At the GGA-PBEsol level, ordered Zr0.8Ti0.2C (I4/mmm) shows a V/N of 12.2 A^3/atom.

According to HSE03, ordered K2.5Li0.5As (R-3m) has a V/N of 32.9 A^3/atom.

At the HSE level, MgIn2S2Te2 (C2) shows a V/N of 31.0 A^3/atom.

At the rVV10 level, Zr4S5SeTe2 (Pm) shows a V/N of 26.1 A^3/atom.

According to HSE, Mg2ZrPb (P4/mmm) has a V/N of 21.9 A^3/atom.

At the PET-MAD-S 1.6 (machine-learned potential) level, Mg3Zr4 (I4/mmm) (remark: doubtful: this method may have relaxed the cell to another structure than the given one) shows a V/N of 23.2 A^3/atom.

At the r²SCAN level, Ca4La2As3O2 (I4/mmm) shows a V/N of 23.1 A^3/atom.

At the r2SCAN+D3(BJ) level, V4CuAgGa2 (Pm) shows a V/N of 13.7 A^3/atom.